crystal	symmetry	system	theory	remark	result
quartz (silica)	P3221, trigonal	hydrogen–carbon complex (H_i–C_Si), net magnetization 1 μB (q = 0), 0 μB (q = -1), metastable geometry for q = -1	r2SCAN	it has rearranged away from the named sites; one charge is never the lowest (negative U)	generalised configuration coordinate offset ΔQ between the 0 and -1 charge states 2.81 amu^½ Å; maximum ionic displacement between the 0 and -1 charge states 0.45 Å
monoclinic HfO2	P21/c	F on O's site next to Ti on Hf's site, on the O site with 3 Hf neighbours at a mean 2.08 Å, net spin 1 μB at charge 0 and 2 μB at charge -1	DD-r2SCAN	-	generalised configuration coordinate offset ΔQ between the 0 and -1 charge states 1.45 amu^½ Å; maximum ionic displacement between the 0 and -1 charge states 0.12 Å
wurtzite AlN	P63mc	Mn on Al's site, net spin 4 μB at charge 0 and 5 μB at charge -1	HISS	-	generalised configuration coordinate offset ΔQ between the 0 and -1 charge states 1.19 amu^½ Å; maximum ionic displacement between the 0 and -1 charge states 0.20 Å
α-Al2O3	R-3c	W on Al's site, net spin 1 μB at charge +2 and 2 μB at charge +1	DD-r2SCAN	a lower state was found	generalised configuration coordinate offset ΔQ between the +2 and +1 charge states 1.14 amu^½ Å; maximum ionic displacement between the +2 and +1 charge states 0.12 Å